Computed values

Au4CoRu4 (I4/mmm), biaxially strained by -3.6% in the (100) plane; HSE; magnetization M: 0.8 μ_B/atom
VCl3 (R-3); HSE; magnetization M: 0.5 μ_B/atom
RuTi3 (Fm-3m); DFT-LDA; magnetization M: 0.0 μ_B/atom
Mn2Li14O9 (P-3), +3% (0001) biaxial strain, out-of-plane dimension fixed; AM05; magnetization M: 0.4 μ_B/atom
TiAuNiGa (F-43m), on the lattice of TiPdNiGa; LAK; magnetization M: 0.0 μ_B/atom
Co7Pd3 (C2/m); GGA-PBEsol; magnetization M: 1.3 μ_B/atom
ScRu2Co (P4/mmm); vdW-DF2; magnetization M: 0.3 μ_B/atom
TiMn2Te6 (C2/m), +4.5% shear strain between [010] and [001]; HSE; magnetization M: 0.7 μ_B/atom